DFT results

Within GFN1-xTB (tight binding), PbSnGe₂Si₁₆ in Pm, #6 ((001) biaxial strain, ε = +1.5%) is found to have a volume per atom of 24 A^3/atom.
Within PBEsol, Zn₆Cd₂S₇Se in Cm, #8 is found to have a lattice parameter along the a axis of 26.55 angstrom, a unit-cell edge length b of 3.881 angstrom, a c of 6.723 angstrom, a calculated density of 4.561 g/cm³, a nearest-neighbor distance averaged over all atoms of 2.352 angstrom and a conventional-cell β of 104.7 deg.
GeSi5 in P3m1 (at 4 GPa) was studied in GFN1-xTB (tight binding) (remark: without LO-TO splitting), where its highest optical phonon frequency at Γ equals 481 1/cm.
Within LDA, PtNi7 in C2/m is found to have a magnetic moment per atom of 0.6 Bohr magnetons per atom.
SbBN₂ in P3m1, #156 was studied in LDA, where its volume per atom equals 13 A^3/atom.
Within HSE06@PBE, CdZn₂Te₃ (cadmium zinc telluride) in P6₃mc, #186 is found to have a theoretical bandgap of 1.7 eV.
B2CS in R3m was studied in PBEsol, where its volume per atom equals 9 A^3/atom.
Within LDA, InGa₅N₆ (indium gallium nitride) in Cm, #8 is found to have a direction-averaged hole mass m_h (harmonic mean) of 0.458 mₑ.
Within PET-OMat-S (machine-learned potential), MoW₃GeSi₇ in Cm, #8 is found to have a volume per atom of 14 A^3/atom.
HCrO2 in Cmcm was studied in PBE+U, where its max. atomic spin moment m_s equals 2.903 μ_B.
ordered HgS₀.₅Se₀.₅ in P3m1, #156 ((0001) biaxial strain, ε = -2.4%) was studied in Stillinger-Weber (force field), where its volume per atom equals 26 A^3/atom.
intermetallic W₂CoNi in Pmmm, #47 was studied in PBE, where its calculated density equals 15.17 g/cm³, its nearest-neighbor distance averaged over all atoms equals 2.647 angstrom, its lattice parameter along the a axis equals 2.671 angstrom, its unit-cell edge length b equals 3.727 angstrom, its c equals 5.336 angstrom and its mean distance d_avg of the 12 nearest atoms from the Co site equals 2.654 angstrom.